First-principles data

| Formula | Symmetry | System | Theory | Electron affinity [eV] |
|---|---|---|---|---|
| InAlO3 | Cc | (010) surface, 12.1 Å film | HSE | 3.98 |